DFT results

r2SCAN+rVV10 run on SrIn₆ [P4/nbm, No. 125] (remark: with most of the surface rearranged) finished: elongation of the equilibrium shape = 1.16, flatness of the equilibrium shape = 1, share of the equilibrium shape on its main form of face = 37 %, mean surface energy of the equilibrium shape = 0.694 J/m², formation energy of a 5 nm particle = -0.146 eV per atom, sphericity of the equilibrium shape = 0.97
r2SCAN meta-GGA run on FeCo₆Ge [P6̄m2, No. 187] finished: elongation of the equilibrium shape = 1.079, flatness of the equilibrium shape = 1, share of the equilibrium shape on its main form of face = 39 %, mean surface energy of the equilibrium shape = 1.82 J/m², formation energy of a 5 nm particle = 0.218 eV per atom, sphericity of the equilibrium shape = 0.93
r2SCAN+rVV10 run on Ba₃Zn₅ [P6₃/mmc, No. 194] finished: elongation of the equilibrium shape = 1, flatness of the equilibrium shape = 1.15, share of the equilibrium shape on its main form of face = 34 %, mean surface energy of the equilibrium shape = 0.69 J/m², formation energy of a 5 nm particle = -0.063 eV per atom, sphericity of the equilibrium shape = 0.95
r2SCAN meta-GGA run on HfZr₂Fe₉ [R3̄m, No. 166] finished: elongation of the equilibrium shape = 1, flatness of the equilibrium shape = 1.02, share of the equilibrium shape on its main form of face = 24 %, mean surface energy of the equilibrium shape = 2.38 J/m², formation energy of a 5 nm particle = 0.127 eV per atom, sphericity of the equilibrium shape = 0.98
r2SCAN meta-GGA run on YZr₄N₅ [I4/m, No. 87] finished: elongation of the equilibrium shape = 1, flatness of the equilibrium shape = 1.02, mean surface energy of the equilibrium shape = 1.472 J/m², formation energy of a 5 nm particle = -1.760 eV per atom, sphericity of the equilibrium shape = 0.81
r2SCAN+rVV10 run on Sc₅GeTe₄ [I4/m, No. 87] finished: elongation of the equilibrium shape = 1, flatness of the equilibrium shape = 1.03, share of the equilibrium shape on its main form of face = 44 %, mean surface energy of the equilibrium shape = 0.64 J/m², formation energy of a 5 nm particle = -1.152 eV per atom, sphericity of the equilibrium shape = 0.85
r2SCAN+rVV10 run on LiEr3In4 [P4/mmm] finished: elongation of the equilibrium shape = 1, flatness of the equilibrium shape = 1.09, share of the equilibrium shape on its main form of face = 32 %, mean surface energy of the equilibrium shape = 1.09 J/m², formation energy of a 5 nm particle = -0.344 eV per atom, sphericity of the equilibrium shape = 0.94
r2SCAN meta-GGA run on Ti₃N₂ [R3̄c, No. 167] finished: elongation of the equilibrium shape = 1.11, flatness of the equilibrium shape = 1, mean surface energy of the equilibrium shape = 2.31 J/m², formation energy of a 5 nm particle = -1.417 eV per atom, sphericity of the equilibrium shape = 0.94
r2SCAN meta-GGA run on Pd₃Se₈ [R3̄, No. 148] finished: elongation of the equilibrium shape = 1, flatness of the equilibrium shape = 1.023, share of the equilibrium shape on its main form of face = 91 %, mean surface energy of the equilibrium shape = 0.28 J/m², formation energy of a 5 nm particle = -0.179 eV per atom, sphericity of the equilibrium shape = 0.84
r2SCAN meta-GGA run on MgIr₆Al₅ [Immm, No. 71] finished: elongation of the equilibrium shape = 1.01, flatness of the equilibrium shape = 1.03, mean surface energy of the equilibrium shape = 2.37 J/m², formation energy of a 5 nm particle = -0.734 eV per atom, sphericity of the equilibrium shape = 0.92
r2SCAN meta-GGA run on orthorhombic SnWO₄ finished: elongation of the equilibrium shape = 1.162, flatness of the equilibrium shape = 1.06, share of the equilibrium shape on its main form of face = 46 %, mean surface energy of the equilibrium shape = 0.38 J/m², formation energy of a 5 nm particle = -1.980 eV per atom, sphericity of the equilibrium shape = 0.91
r2SCAN meta-GGA run on CoB [Pnma] finished: elongation of the equilibrium shape = 1.14, flatness of the equilibrium shape = 1.1, share of the equilibrium shape on its main form of face = 31 %, mean surface energy of the equilibrium shape = 2.805 J/m², formation energy of a 5 nm particle = -0.116 eV per atom, sphericity of the equilibrium shape = 0.93